DFT results

## LiAgCrO4 in I-4, +2.4% uniaxial strain along [001]
PBEsol results
calculated lowest direct bandgap: 1.717 eV